| Compound | Space group | Method | Result |
|---|---|---|---|
| Pa2H2SeS | P-3m1 | r2SCAN | number of electrons in occupied 6d states per Pa atom 2.5; number of electrons in occupied 5f states per Pa atom 2.0; centre of gravity of the occupied Pa 5f states with respect to the Fermi energy -0.98 eV; number of electrons in occupied 1s states per H atom 1.0; centre of gravity of the occupied H 1s states with respect to the Fermi energy -5.10 eV; number of electrons in occupied 4p states per Se atom 4.3 |
| LaCo2SnN | Cmcm | r2SCAN | number of electrons in occupied 5s states per Sn atom 1.4; centre of gravity of the occupied Sn 5s states with respect to the Fermi energy -8.14 eV; number of electrons in occupied 5p states per Sn atom 3.0; centre of gravity of the occupied Sn 5p states with respect to the Fermi energy -3.11 eV; number of electrons in occupied 2p states per N atom 4.0; centre of gravity of the occupied N 2p states with respect to the Fermi energy -4.86 eV |
| CaLa4Zn | P4/mmm | r2SCAN | number of electrons in occupied 5d states per La atom 2.4; centre of gravity of the occupied La 5d states with respect to the Fermi energy -0.91 eV; number of electrons in occupied 4f states per La atom 0.1; centre of gravity of the occupied La 4f states with respect to the Fermi energy -0.63 eV; number of electrons in occupied 3d states per Zn atom 9.9; centre of gravity of the occupied Zn 3d states with respect to the Fermi energy -7.14 eV |
| NbRhSb | F-43m | r2SCAN | number of electrons in occupied 5p states per Sb atom 3.5; centre of gravity of the occupied Sb 5p states with respect to the Fermi energy -4.68 eV |
| Ti4Pt2Ga5 | P2/m | r2SCAN | number of electrons in occupied 3d states per Ti atom 2.9; centre of gravity of the occupied Ti 3d states with respect to the Fermi energy -1.88 eV; number of electrons in occupied 5d states per Pt atom 8.9; centre of gravity of the occupied Pt 5d states with respect to the Fermi energy -4.24 eV; number of electrons in occupied 4s states per Ga atom 1.1; centre of gravity of the occupied Ga 4s states with respect to the Fermi energy -6.74 eV |
| BaNi2(PO4)2 | R-3 | r2SCAN+U | number of electrons in occupied 2p states per O atom 5.1; occupied O 2p band center relative to the valence band maximum -2.96 eV |
| Mg3Cu4Ga2 | C2/m | r2SCAN | number of electrons in occupied 3d states per Cu atom 9.8; centre of gravity of the occupied Cu 3d states with respect to the Fermi energy -3.49 eV; number of electrons in occupied 4s states per Ga atom 1.5; centre of gravity of the occupied Ga 4s states with respect to the Fermi energy -6.90 eV; number of electrons in occupied 4p states per Ga atom 3.3; centre of gravity of the occupied Ga 4p states with respect to the Fermi energy -3.19 eV |
| Y5CoSe4 | I4/m | r2SCAN | number of electrons in occupied 4d states per Y atom 2.1; centre of gravity of the occupied Y 4d states with respect to the Fermi energy -2.83 eV; number of electrons in occupied 3d states per Co atom 7.9; centre of gravity of the occupied Co 3d states with respect to the Fermi energy -1.76 eV; number of electrons in occupied 4p states per Se atom 4.7; centre of gravity of the occupied Se 4p states with respect to the Fermi energy -4.48 eV |